Simulation summary

* Ti2Ir2NiCuAl2 [P-4m2], neutral Ir-on-Ti antisite, 32-atom cell, from the pure elements: r2SCAN+rVV10 E_f 1.88 eV
* Al2Ga3InN6 [P3m1], neutral Ar(i), 36-atom supercell, elemental reference states: revTPSS (remark: doubtful: it includes the strain energy of another functional's geometry) E_f 6.92 eV
* PtS4Se4Sn3 [P3m1], neutral V(Pt), 48-atom supercell, elemental reference states: GGA-PBEsol (remark: doubtful: it includes the strain energy of another functional's geometry) E_f 4.17 eV
* Ni2P2U [I4/mmm], neutral P(Ni), 25-atom supercell, elemental reference states: optPBE-vdW (remark: doubtful: it includes the strain energy of another functional's geometry) E_f 2.45 eV
* CaCu2Zn3 [P6/mmm], neutral Zn(Cu), 36-atom supercell, elemental reference states: GGA-PBEsol E_f -0.07 eV
* NpS [Pm-3m], neutral V(Np), neptunium-rich, 32 atoms/cell: GGA-PBEsol E_f -0.68 eV
* MgO4V2 [R3m], neutral Vac(Mg) (4-fold site), 28-atom supercell, elemental reference states: r²SCAN (remark: doubtful: it includes the strain energy of another functional's geometry) E_f 4.37 eV
* Nb3TiC2Ge2 [P3m1], neutral Ti-on-Nb antisite (site 2 of 3), 32-atom cell, from the pure elements: r2SCAN+SOC (remark: doubtful: it includes the strain energy of another functional's geometry) E_f -0.61 eV
* Ta2ReS5Se [Cm], neutral S-on-Se antisite, 36-atom cell, from the pure elements: rVV10 E_f -0.61 eV
* GaHf2Pt9 [P4/mmm], neutral V(Pt) (site 3 of 4), 24-atom supercell, elemental reference states: HSE (remark: doubtful: it includes the strain energy of another functional's geometry) E_f 2.53 eV
* AgCu2Sc4Zn [R-3m], neutral Zn(Ag), 32-atom supercell, elemental reference states: MACE-MPA-0 (machine-learned potential) E_f -0.21 eV
* In6LaY2 [P6/mmm], neutral Y(i), 27-atom supercell, elemental reference states: r²SCAN (remark: doubtful) E_f 2.69 eV
* AlGaMn [P4_2/mmc], neutral V(Ga), 24-atom supercell, elemental reference states: r²SCAN E_f 2.51 eV
* GaSn2Ti6 [P31m], neutral V(Sn), 27-atom supercell, elemental reference states: GGA-PBEsol E_f 3.75 eV
* FeLaSi3 [I4mm], neutral V(La), 25-atom supercell, elemental reference states: r²SCAN E_f 4.64 eV
* Cd3S2Te2Zn [Pmm2], neutral V(S) (next to 4 Cd), 32-atom supercell, elemental reference states: GGA-PBEsol E_f 2.64 eV
* Ge3Sn4 [P1], neutral Li(i), germanium-rich, 28 atoms/cell: MACE-MPA-0 (machine-learned potential) E_f -0.27 eV
* ordered Ba1.5Ca0.5Mg [P4/mmm], neutral V(Ca), 24-atom supercell, elemental reference states: r2SCAN+SOC (remark: doubtful: it includes the strain energy of another functional's geometry) E_f 0.83 eV
* La2Rh4AlGe3 [P-4m2], neutral Al interstitial, 30-atom cell, from the pure elements: r²SCAN E_f 1.70 eV
* TaSi2C3 [Cm], neutral C-on-Si antisite (site 4 of 4), 36-atom cell, from the pure elements: GGA-PBEsol E_f 3.30 eV
* ordered Mg0.75Zn0.25Ga [P-1], neutral Ga(Zn), 32-atom supercell, elemental reference states: vdW-DF2 (remark: doubtful: it includes the strain energy of another functional's geometry) E_f 0.44 eV
* spinel CdIn2Se4, neutral In(Cd), 28-atom supercell, elemental reference states: HSE (remark: doubtful: it includes the strain energy of another functional's geometry) E_f 0.87 eV
* Bi2Sb4Se4Te5 [P1], neutral V(Sb) (site 2 of 4), 30-atom supercell, elemental reference states: r2SCAN+D3(BJ) E_f 1.58 eV
* CoNi3Si8 [Fmmm], neutral Co(Si), 24-atom supercell, elemental reference states: PET-OMat-S (machine-learned potential) E_f 0.55 eV
* BiK2S4Y [P2/m], neutral Y(K) (site 2 of 2), 32-atom supercell, elemental reference states: GGA-PBEsol E_f 1.27 eV
* CuNaS [P6_3/mmc], neutral Na(Cu), 24-atom supercell, elemental reference states: GGA-PBEsol E_f 0.13 eV
* ordered SnS0.5Se1.5 [P3m1], neutral V(S) (site 1 of 2), 36-atom supercell, elemental reference states: HSE06+D3(BJ) (remark: doubtful: it includes the strain energy of another functional's geometry) E_f 1.71 eV
* Mg6Y2Zr [P6/mmm], neutral Zr(Y), 27-atom supercell, elemental reference states: DFT-LDA (remark: doubtful: it includes the strain energy of another functional's geometry) E_f 0.76 eV
* HfInMnS3 [Cmcm], neutral V(S) (4-fold site), 36-atom supercell, elemental reference states: r²SCAN (remark: not the ground state) E_f 3.76 eV
* Ag2CsHfRbSe4 [P2], neutral Hf(Ag) (site 2 of 2), 36-atom supercell, elemental reference states: r²SCAN E_f 0.77 eV
* La3OSc [Pm-3m], neutral H(i), 35-atom supercell, elemental reference states: r2SCAN+SOC (remark: doubtful: it includes the strain energy of another functional's geometry) E_f -0.74 eV
* Ge5Nb4Pt5 [P1], neutral V(Nb), 28-atom supercell, elemental reference states: SevenNet-0 (machine-learned potential) E_f 1.25 eV